Calculated properties

Crystal & Space group & System & Theory & Remark & Result \\
\hline
GaP & - & zinc dopant on a gallium site adjacent to an interstitial hydrogen atom & r2SCAN & - & E$_{bind}$ for (Zn$_{Ga}$-H$_{i}$)$^{0}$ from Zn$_{Ga}^{-}$ + H$_{i}^{+}$ (> 0 is attractive) 0.90 eV; E$_{bind}$ for (Zn$_{Ga}$-H$_{i}$)$^{2-}$ from Zn$_{Ga}^{-}$ + H$_{i}^{-}$ (> 0 is attractive) -0.40 eV \\
MnSe$_2$ & P$\bar{3}$m1, trigonal & - & r2SCAN+rVV10 & - & E$_{exf}$ 21.0 meV Å⁻²; layer exfoliation energy (ΔE$_{exf}$) 78 meV per atom; work function of the layer 5.22 eV; M$_{tot}$ (monolayer) 3 μB per formula unit \\
Mo(PO$_4$)$_2$ & P$\bar{3}$m1, trigonal & - & r2SCAN+rVV10 & - & theoretical smallest valence-to-conduction band separation at the same k-point 1.40 eV \\
(102)-oriented CaZnSbF surface & P4/nmm, tetragonal & ZnF termination above Sb, from the bulk band edges & HSE06 & - & electron affinity χ 2.96 eV \\
La$_4$N$_2$Se$_3$ & C2/c, monoclinic & manganese dopant on a lanthanum site, site 8f at 0.16 0.42 0.57 & r2SCAN+rVV10 with HSE06 band edges & further charges may be stable & number of unpaired spins in charge state +3 1; number of unpaired spins in charge state +2 2; number of unpaired spins in charge state +1 3; number of unpaired spins in charge state 0 4; number of unpaired spins in charge state -1 5 \\
(011)-oriented SrCa$_2$Zn$_4$ surface & Immm, orthorhombic & Zn termination above Sr and, on the other side, Ca termination above Zn & r2SCAN & - & average surface energy 0.86 J m⁻²; half the trace of the mean surface stress tensor (tensile positive) -0.3 N/m \\
Sr3SiO5 & I4/mcm & (112) surface, ending in half a plane of Sr over O & r2SCAN & - & azimuthally averaged tensile surface stress -0.1 N/m \\
Hg0.257Cd0.743Te & F-43m & random alloy & r2SCAN+rVV10 & - & formation energy per atom -0.42 eV per atom \\
chalcopyrite CuInSe$_2$ & - & indium-on-selenium antisite, in the growth that favours it most & r2SCAN with HSE06 band edges & - & defect formation energy with E$_F$ halfway between the VBM and CBM 1.76 eV \\
Zr5AlSn3 & P63/mcm & (0001) surface, ending in half a plane of Zr2Al over Zr3Sn3 & r2SCAN & - & WF 3.53 eV \\
Ag$_2$SnTeSe$_2$ & Cmc2$_1$, orthorhombic & antimony dopant on a tin site & r2SCAN+rVV10 with HSE06 band edges & - & number of unpaired spins in charge state +1 0.00; number of unpaired spins in charge state 0 1; number of unpaired spins in charge state -1 0.00 \\
SrCuScS$_3$ & Cmcm, orthorhombic & magnesium dopant on a scandium site & r2SCAN with HSE06 band edges & - & acceptor level (0/−) above E$_v$ 0.03 eV; acceptor level (0/−) below E$_c$ 1.86 eV \\